Calculated properties

1. Sn substituting for In near the a-HfO2/a-In3GaZn2O8 interface, distance to interface 2 = 1.8 Å, in a-In3GaZn2O8, O coordination number 6: TASK (remark: one site in one model; shallow levels aren't counted) stable charge across the gap of amorphous In3GaZn2O8 1 e